| Compound | Symmetry | System | Functional | Remark | Result | experiment |
|---|---|---|---|---|---|---|
| SrIn5 | P6/mmm | +1.12% shear strain between [11-20] and [0001] | PBEsol | - | density of states within about 0.2 eV of the Fermi level 0.485 states/eV per atom; energy relative to the unstrained cell 0.180 meV/atom; shear stress 0.195 GPa | - |
| RbScGeCl6 | P312 | - | HSE06 | - | volume 32 Å³/atom | - |
| LiScC | F-43m, cubic | - | PBEsol | - | calculated smallest direct gap 0.919 eV | - |
| Sc3GaO | Pm-3m | on the lattice of Sc3AlO | r²SCAN | - | density of states within about 0.2 eV of the Fermi level 0.626 states/eV per atom | - |
| Pb<sub>2</sub>SbAsO<sub>4</sub>I<sub>2</sub> | Amm2, orthorhombic | - | PBEsol | - | bulk modulus 49 GPa | - |
| BeZn<sub>3</sub>S<sub>2</sub>Se<sub>2</sub> | Cmm2, orthorhombic | +0.5% biaxial strain in the (001) plane | PBEsol | - | static dielectric constant 9 | - |
| Mg<sub>4</sub>RhNi | P4/mmm, tetragonal | - | LDA | - | formation energy -0.3 eV/atom | - |
| CaMgSn | Pnma | - | PBEsol | - | calculated band gap 0.0 eV | - |
| K<sub>5</sub>RbAu<sub>4</sub>BrCl | Imm2, orthorhombic | - | PBEsol | - | formation energy -0.7 eV/atom | - |
| cubic gallium(III) antimonide | - | +3.6% shear strain between [001] and [110] | HSE06 | - | calculated smallest direct gap 0.664 eV | unstrained GaSb (cubic, F-43m): band gap 0.7 eV (300 K) |
| Rh<sub>3</sub>Pd<sub>3</sub>Zn<sub>3</sub>InGa<sub>2</sub> | Cmm2, orthorhombic | - | PET-OMat-S (machine-learned potential) | - | transverse speed of sound in a polycrystal 2.120 km/s; elastic Debye temperature 289.6 K | - |
| MgZr<sub>3</sub>O | Pm-3m, cubic | - | HSE12 | - | calculated band gap 0.0 eV | - |
| La<sub>3</sub>N<sub>2</sub> | R-3m, rhombohedral | - | rVV10 | without LO-TO splitting | highest zone-center phonon 309 cm-1 | - |
| CsNaLa2O4 | P-6m2 | - | r²SCAN | - | calculated smallest direct gap 3.627 eV | - |
| Cu<sub>2</sub>HgSiS<sub>4</sub> | I-42m, tetragonal | - | r²SCAN | - | volume 19 Å³/atom | - |
| Li<sub>2</sub>BaI<sub>4</sub> | C2/m, monoclinic | - | GW (G0W0@r2SCAN) | - | calculated band gap 6.3 eV | - |
| ScInS2 | R-3m | -1% biaxial strain in the (0001) plane | PBEsol | - | energy relative to the unstrained cell 1.653 meV/atom; mean in-plane stress, positive in tension -1.127 GPa | - |
| Cd<sub>2</sub>Zn<sub>2</sub>SeTe<sub>3</sub> | R3m, rhombohedral | - | PET-OMAD-S (machine-learned potential) | without LO-TO splitting | highest zone-center phonon 195 cm-1 | - |
| BeCu<sub>2</sub>Cl<sub>4</sub> | I-42m, tetragonal | - | SCAN | - | calculated smallest direct gap 2.515 eV | - |
| GaAlAsSb | P3m1, trigonal | - | PBEsol | - | shear modulus (Hill average) 34.07 GPa; Young's modulus (Hill average) 86.08 GPa; elastic constant C11 111.8 GPa; elastic constant C12 40.65 GPa; elastic constant C13 28.21 GPa | - |
| Sr<sub>4</sub>Sb<sub>2</sub>O | I4mm, tetragonal | -1% uniaxial strain along [001] | MN12-SX | - | calculated smallest direct gap 1.739 eV | - |
| TiAuB | Cmcm, orthorhombic | on the lattice of TiCuB | r²SCAN | without LO-TO splitting | highest zone-center phonon 966 cm-1 | - |
| MoCd<sub>4</sub> | Im-3m, cubic | on the lattice of MoIn4 | MACE-MPA-0 (machine-learned potential) | without LO-TO splitting | highest zone-center phonon 241 cm-1 | - |
| ZnB2GeO6 | R-3, No. 148 | - | TM | - | formation energy -2.0 eV/atom | - |
| Al2BP2As | P3m1 | -1% biaxial strain in the (10-10) plane | GW (G0W0@r2SCAN) | - | calculated band gap 1.8 eV | - |
| InAl<sub>3</sub>PSb<sub>3</sub> | R3m, rhombohedral | -2% uniaxial strain along [11-20] | PET-OMAD-S+D3(BJ) (machine-learned potential) | - | energy relative to the unstrained cell 2.596 meV/atom; uniaxial stress, positive in tension -1.545 GPa | - |
| CoPt<sub>2</sub> | Immm, orthorhombic | - | r²SCAN | - | lowest optical phonon at the zone centre (negative if imaginary) 102.9 cm⁻¹ | - |
| Ti4ZnCoN2 | Amm2 | +2.4% biaxial strain in the (010) plane | PBEsol | - | lattice constant a 4.242 Å; lattice constant b 2.889 Å; lattice constant c 15.87 Å; density 5.871 g/cm³; mean distance to the nearest neighbour 2.161 Å; shortest distance from Ti to its first shell of neighbours 2.019 Å | - |
| SrMgAl3 | I-4m2 | - | r²SCAN | - | lowest optical phonon at the zone centre (negative if imaginary) 118.8 cm⁻¹ | - |
| CaPd2Ge2 | I4/mmm | - | LDA | - | formation energy -0.8 eV/atom | - |
| Co<sub>8</sub>N | Fm-3m, cubic | on the lattice of Mn8N | PBEsol | without LO-TO splitting | highest zone-center phonon 587 cm-1 | - |
| CaAsPN<sub>4</sub> | Cc, monoclinic | - | LDA | doubtful: it includes the strain energy of another functional's geometry | formation energy -0.7 eV/atom | - |